{"formula": "free-standing (001) slab of monoclinic (P21/c) ZrO₂ with 6 cation layers", "case": "bare 2×1 supercell of 54 Å² with 2 Nd substituting for Zr and 1 O vacancy, dopants in cation layer 2 from the surface", "xc": "PBEsol on r2SCAN+rVV10 geometries", "remark": "not checked against measurements; includes a lasting rearrangement of the host", "solution energy (taking up hexagonal Nd2O3 and giving off monoclinic ZrO2) [eV per Nd]": -0.264, "change on doping in the vacuum-level step (face near the dopants minus far face) [eV]": -0.46}